amorphous Ga-Zn-O with Ga:Zn = 1:5, Zn atom (with a share of the trapped electrons; neighbours O at 1.89 and 2.11 Å; nearest metal Zn at 2.40 Å; 4.18 Å from the defect) at interstitial H (charge -1; as a hydroxyl; nearest metals Zn at 2.3 Å, Zn at 2.3 Å, Ga at 2.4 Å, Zn at 2.4 Å and Zn at 2.6 Å) by LAK on r²SCAN geometries (remark: such values missed their lab check; a learned potential made the glass; it may ionize in a larger cell; metals trap two of the electrons, and in HSE06 such forms are almost never as stable as charge +1; the sign means little, as η is near 1) -> C_Q(⁶⁷Zn) -43.2 MHz, asymmetry parameter η of the electric field gradient tensor 0.91